1. free-standing La2O3 (01-11) thin film of 6 cation layers (hexagonal, P-3m1), indexed on a 3.9 × 3.9 × 6.1 Å cell, 2×1 cell, with 3 HF taken up on each face per 55 Å² cell: r²SCAN+rVV10 (remark: the same calculation in HSE06 missed its lab check; sensitive to the arrangement of H; the k-mesh can miss a band edge) bulk-referenced ionization potential (average of the two surfaces) 5.75 eV
2. Ge-doped AlAs (F-43m, 6.8×10²⁰ cm⁻³, 3.12% of Al sites substituted), periodic array of neutral dopants, at the undoped r2SCAN lattice, no spin-orbit coupling: HSE06 on r²SCAN geometries (remark: not checked against measurements) M_tot per dopant 1 μB, local spin moment m_Ge 0.16 μB, magnetic moment on the atoms neighboring Ge 0.24 μB
3. Ru(0001), with a quarter layer of O in hcp hollows (2×2), Si atom (bonded to 4 I, and to O of the surface) of intact adsorbed SiI4, coverage 0.99 per nm²: r²SCAN on r²SCAN+rVV10 geometries (remark: at best metastable, as a reacted form is lower) ground-state Bader charge of Si 1.74 e, atoms-in-molecules (AIM) charge on Si with the core vacancy present and its charge counted 0.96 e, Bader electron gain ΔN of the adsorbate in response to core ionization (overestimates the transferred charge) 1.13
4. perovskite SrZrO3 with 1 Sr replaced by Zn in a supercell of 8 formula units, stress-free, space group Pm, pseudocubic axes a ≤ b ≤ c, single domain at 0 K and fixed strain: r²SCAN+rVV10 with PBEsol's Born charges and ε∞ (remark: not checked against measurements; the cell is polar, so this may be a frozen ferroelectric's response) a-axis large-signal dielectric constant κ for a ±1 MV/cm field swing 30.8, change in a-axis polarization from 0 to 1 MV/cm for the field polarity with the smaller response 2.63 μC cm⁻², a-axis stored energy density U at 1 MV/cm for the stiffer polarity 1.30 J/cm³, polarization change ΔP along a under 1 MV/cm applied in the dielectrically softer sense 2.64 μC cm⁻², energy-storage density W at E = 1 MV/cm (E ∥ a, softer sense) 1.33 J/cm³
5. amorphous SiO2 with 4.1×10¹⁴ F atoms/cm², ligand transfer F* + CCl4 → Cl* + CFCl3, which hands Cl to a top Si atom (originally bonded to 3 O and 1 F), 1.45 nm² cell: r²SCAN+rVV10 (remark: this method missed its lab check on barriers; a higher saddle may lie on the way; one patch of a glass that a learned potential made; the saddle covers only part of the step; the saddle may be that of another motion; the surface is metastable, as it has a lower form) activation barrier relative to the adsorbed state 2.28 eV, TS energy relative to separated reactants 1.78 eV, transition-state energy relative to the adsorbed products 1.70 eV, Ea,overall (largest rise from any state to a later one, incl. desorption) 2.28 eV
6. amorphous In-Zn oxide (In:Zn = 5:1), O atom (bonded to 2 In and 1 Zn at 1.96 to 2.12 Å), defect-free, quenched sample 7: r²SCAN (remark: such values missed their lab check; a learned potential made the glass) ¹⁷O C_Q 2.76 MHz, EFG asymmetry parameter η 0.73
7. dissociation of adsorbed NH3 into adsorbed NH2 and H on F-precovered Rh(111) (11.9 F atoms per nm²), 1.01 nm² cell: RPBE//rev-vdW-DF2 (remark: not checked against measurements; the layer rearranges into a higher form than its reference, and a lower one may exist) energy change of the surface reaction, each species adsorbed on its own 2.58 eV
8. CoSi in P213, No. 198, S_i, under 1 bar of S2, if no compound forms: r²SCAN+rVV10 on rescaled r²SCAN geometries (remark: not checked against measurements; the small cell strains the interstitial, raising its energy) log₁₀ solubility of S (S/host atomic ratio) at 100 °C -91.0, log₁₀ solubility of S (S/host atomic ratio) at 400 °C -52.7, log₁₀ solubility of S (S/host atomic ratio) at 800 °C -34.9